crystal	case	functional	remark	polarization change across the domain wall [μC cm⁻²]
the 180° domain wall on (11-20) in wurtzite CuBr	the armchair inversion boundary	r2SCAN+rVV10	not checked against measurements	60.5